DFT results

Task: estimate the r²SCAN result for the Al15Zn16Ge2As15S16(11-20) surface in R3m.
Answer: surface energy 0.7 J/m2

Task: estimate the r2SCAN+rVV10 result for VK2SbSe2S3 in P2_1/m.
Answer: elastic shear modulus 7 GPa and Young modulus 19 GPa

Measurements on SiC (phase not stated) find a formation enthalpy of -65.3 kJ/mol (298 K, marked uncertain).
Q: What does HSE06 give for SiC in Pnma?
A: The E_form is -0.2 eV/atom.

Q: What does r²SCAN give for Ba2CaRuO6 in Fm-3m?
A: The total magnetic moment per atom is 0.2 μB per atom.

Q: What does r2SCAN+rVV10 give for the (1-10) surface of Cs2Ge2SiO7 in P-1?
A: The VBM depth below vacuum is 4.1 eV.

Task: estimate the r²SCAN result for NaInN in P63/mmc.
Answer: ρ_calc 4.32 g/cc, energy above the lowest-energy combination of other phases 146 meV/atom, cohesion energy 2.80 eV/atom and electronic density of states at the Fermi level N(EF) 0.24 per eV per atom

Task: estimate the r²SCAN result for BaYRu4As4 in P4/mmm.
Answer: bulk elastic modulus 104 GPa

Task: estimate the r²SCAN result for ReWO6 in P4/mmm.
Answer: elastic shear modulus 137 GPa and Young modulus 350 GPa

Q: What does the study of doping limits (r2SCAN, against HSE06's band edges) give for Cu2SiSe3 in Imm2?
A: The Fermi-level limit for hole doping, measured upward from the top of the valence band is -0.78 eV and the n-type Fermi-level pinning position below the conduction band edge is 0.00 eV.

Task: estimate the r²SCAN result for the NiSc2Ge6(151) surface in Cmmm (nonmagnetic calculation).
Answer: surface energy 1.1 J/m2

Task: estimate the r2SCAN+rVV10 result for CdCa3S4 in Pm-3m.
Answer: average volume per atom 22 Å³ per atom

Q: What does r²SCAN give for InZr4C3 in P6_3/mmc?
A: The E_form is -0.9 eV/atom.